Calculated properties

monoclinic TcBaO4I (C2/m, No. 12)
functional: r2SCAN+rVV10 shifted to the HSE06 gap
calculated optical absorption onset relative to E_g: 0.13 eV
E_onset (direct absorption, α = 10/μm): 2.07 eV
coefficient of direct absorption for 589 nm light: 13 per μm
ideal solar cell efficiency for a 0.5 μm thick absorber with direct absorption only: 26.9 %

monoclinic CrSiO2 (P2/c, No. 13)
functional: r2SCAN+U
V_zz at the O nucleus: 3.90 ×10²¹ V/m²
η_Q(O): 0.23
O quadrupolar coupling constant C_Q (absolute value): 2.41 MHz
highest nuclear quadrupole resonance frequency of oxygen: 0.717 MHz

orthorhombic Cu4Dy3Si4 (Immm, No. 71)
functional: DFT-r2SCAN
real part of the dielectric function at 633 nm: 5.6
Im(ε) at 633 nm: 19

Ba3Nb4O12 (Im-3m)
functional: DFT-r2SCAN
Im ε_inter at ħω = 0.5 eV: 5.6
Im ε_inter at ħω = 0.75 eV: 1.5
Im ε_inter at ħω = 1 eV: 0.44
Im ε_inter at ħω = 1.25 eV: 0.18
Im ε_inter at ħω = 1.5 eV: 0.09
Im ε_inter at ħω = 2 eV: 0.03